Calculated properties

DD-PBE0 on HSE06 geometries gives the Cr_Al defect in α-Al₂O₃ (space group #167) (-2 charge state, S = 5/2, symmetry close to C3) a N↑ − N↓ summed over all Al atoms of 0.08 electrons, a N↑ − N↓ summed over all Cr atoms of 4.39 electrons and a N↑ − N↓ summed over all O atoms of 0.53 electrons.